hydroxylated (101) face of α-cristobalite SiO2 with 4.9 OH nm⁻² present as single silanols, band of the C-C stretch of CH3 bonded to C (mixed with the C-C stretch of CH2 bonded to C and Si; one mode per cell) at the reacting site after the step O-H* + Si(nPr)(OMe)3 → O-Si(nPr)(OMe)2* + MeOH, simulation cell of 1.6 nm² / r²SCAN+rVV10 (remark: not checked against measurements; the product may have lower forms) / infrared intensity (per cell, field normal to the surface): 0.8 km/mol